Computed values

[DD-RSH-CAM] monoclinic YAl3N4 [Cm], substitutional Au on the Al site, an ordered alloy, on the 2a site with 4 N neighbours at a mean 1.96 Å: distance from the Au atom to its nearest neighbour, N (charge +4) = 2.07 Å, displacement of the Au atom from the lattice site (charge +4) = 0.68 Å, distance from the Au atom to its nearest neighbour, N (charge +3) = 2.08 Å, displacement of the Au atom from the lattice site (charge +3) = 0.67 Å, distance from the Au atom to its nearest neighbour, N (charge -1) = 2.12 Å, displacement of the Au atom from the lattice site (charge -1) = 0.65 Å